{"compound": "hydroxylated (0001) surface of wurtzite ZnO with 5.6 bridging OH groups per nm²", "system": "surface O atom (bonded to H and Zn, and to Cl of the adsorbate; 0.6 Å above the adsorbate-free surface's top heavy atom) beside intact adsorbed Cl2, θ = 0.92 nm⁻²", "method": "r2SCAN ΔSCF on r2SCAN+rVV10 geometries", "remark": "its lab check passed, but had no case like this; the slab has an unscreened polarization field; partly dissociated, with a bond stretched by over 18%; at best metastable, as a reacted form is lower; a bond of the surface opens; less sure, as electrons probably drifted into a level that the hole pulls down", "final-state component of the O 1s CLS (referenced to the substrate line) [eV]": 0.23}
{"compound": "all-amorphous ZrO2-on-Al2O3 stack", "system": "O atom (bonded to 1 Al at 1.75 Å and 1 Zr at 1.94 Å with an angle of 177°; 1.5 Å from the defect's centre; 0.4 Å into the amorphous Al2O3 from the interface) at an O vacancy (charge +2; 0.5 Å into the amorphous Al2O3 from the interface) in a stack", "method": "PBEsol ΔSCF on HSE06 geometries", "remark": "atoms' shifts narrowly missed their lab check; one small model of the interface; includes a wider rearrangement of the stack", "O 1s chemical shift due to final-state effects, relative to the same atom in the defect-free system [eV]": -0.06}
{"compound": "all-amorphous Al2O3-on-SiO2 stack", "system": "O atom (bonded to 2 Si at 1.61 to 1.62 Å with an angle of 122°; 3.4 Å from the defect's centre; 1.7 Å into the amorphous SiO2 from the interface) at interstitial H (charge -1; 3.8 Å into the amorphous SiO2 from the interface) in a stack", "method": "PBEsol ΔSCF on HSE06 geometries", "remark": "atoms' shifts narrowly missed their lab check; one small model of the interface; atoms move off their sites", "O 1s chemical shift due to final-state effects, relative to the same atom in the defect-free system [eV]": -0.01}